First-principles data

## orthorhombic ZrWC2 [Pnma]
DFT (r2SCAN) results
net magnetic moment μ: 0.00 μ_B/atom

## EuS3 [Aea2]
r²SCAN+rVV10 results
remark: the magnetic order is undecided
net magnetic moment μ: 1.75 μ_B/atom

## tetragonal Rb3CrO4F [I4/mcm]
DFT (r2SCAN) results
net magnetic moment μ: 0.00 μ_B/atom

## cubic Sc3PtO [Pm-3m]
DFT-PBE results
net magnetic moment μ: 0.00 μ_B/atom

## tetragonal Gd2Au2Sn [P4/mbm]
DFT (r2SCAN) results
net magnetic moment μ: 0.00 μ_B/atom

## monoclinic CsBiHg2Br6 [Pc]
r²SCAN+rVV10 results
net magnetic moment μ: 0.00 μ_B/atom

## Na3GdMn2O6 [P-1]
r²SCAN+U+rVV10 results
net magnetic moment μ: 0.00 μ_B/atom

## monoclinic Ca4SbI5 [C2/m]
r²SCAN+rVV10 results
net magnetic moment μ: 0.00 μ_B/atom

## Ba2Cu2PdO5 [Cmmm]
DFT (r2SCAN) results
net magnetic moment μ: 0.00 μ_B/atom

## rhombohedral U2Ir3Zn14 [R-3m]
DFT-PBE results
net magnetic moment μ: 0.00 μ_B/atom

## K2Al2As2O7 [P-3m1]
DFT (r2SCAN) results
net magnetic moment μ: 0.00 μ_B/atom

## cubic Y3CdN [Pm-3m]
DFT (r2SCAN) results
net magnetic moment μ: 0.00 μ_B/atom